Simulation summary

Calculations on orthorhombic NbSi$_2$ in Cmcm, #63 with DFT (PBEsol) yield a density of states within about 0.2 eV of the Fermi energy of 0.424 states/eV per atom.
Calculations on monoclinic NaO$_3$ in P2$_1$, #4 (+0.5% uniaxial strain along [001]) with DFT-LDA yield a density of states within about 0.2 eV of the Fermi energy of 1.132 states/eV per atom.